{"compound": "Al", "space_group": "Fm-3m", "system": "Be on Al's site at the intrinsic stacking fault on (111), relative to its site in the bulk", "method": "RPBE on rescaled r²SCAN geometries (VASP)", "remark": "not checked against measurements", "site energy (1.2 Å from the fault's middle, in hexagonal stacking) [eV]": 0.054, "site energy (3.5 Å from the fault's middle, in cubic stacking) [eV]": 0.022, "site energy (5.8 Å from the fault's middle, in cubic stacking) [eV]": -0.013}